Calculated properties

At the PBEsol level, the band of the C-C stretch of CH3 bonded to C (mixed with the symmetric N-C stretch of CH2 bonded to C and N; rock of CH3 bonded to C; the higher in wavenumber of 2 such; 5 modes per cell) at the reacting site after the step O-H* + Hf(NEt2)4 → O-Hf(NEt2)3* + HNEt2 on α-cristobalite SiO2(101) slab bearing 4.9 single silanols (≡Si-OH) per square nanometer of surface (1.6 nm² cell) (remark: such values missed their lab check in r2SCAN+rVV10; the product may have lower forms) shows a harmonic band position averaged over modes with intensities as weights of 1025 cm⁻¹.